gas-phase TS for protolytic formation of BI2CH3 from BI(CH3)2 and HI with release of CH4, on the singlet potential energy surface; ωB97X-D3(BJ); breaking B–C bond length 1.71 Å; Mayer bond order of the scissile boron–carbon bond 0.85; breaking H–I bond length 1.86 Å; Mayer bond order of the scissile hydrogen–iodine bond 0.47; incipient B–I bond distance 2.50 Å; BO_Mayer(B–I) of the forming bond 0.61
reactant complex of the gas-phase ligand exchange B(CH3)3 + Si(CH3)3(N(CH3)2) → B(CH3)2(N(CH3)2) + Si(CH3)4, spin singlet; ωB97X-D3(BJ); scissile B–C bond distance 1.63 Å; Mayer bond order of the reaction's scissile B–C bond 1.20; scissile Si–N bond distance 1.83 Å; Mayer bond order of the reaction's scissile Si–N bond 0.82; separation of the boron and nitrogen atoms between which the reaction forms a bond 1.75 Å; Mayer bond order (MBO) of the B–N bond created during the reaction 0.56